Simulation summary

CuBiOTe(100) (space group P4/nmm, No. 129), 6.0 Å thick film | PBE+rVV10L (remark: doubtful: it includes the strain energy of another functional's geometry) | surface energy per unit area 0.58 J m⁻²
InAl5N6 (space group Cm) | PBE+D3(BJ) (remark: doubtful: it includes the strain energy of another functional's geometry) | formation energy -1.19 eV/atom
B2NP (space group R3m), (11-20) surface, 7.2 Å film | DFT-LDA | valence band maximum below the vacuum level 5.18 eV
MgSb2(001) (space group P21/m, No. 11), 8.4 Å thick film | GGA-PBEsol | average nearest-neighbor distance ⟨dNN⟩ 2.874 Å | slab thickness between the outermost nuclei 6.639 Å | shortest interatomic contact 2.849 Å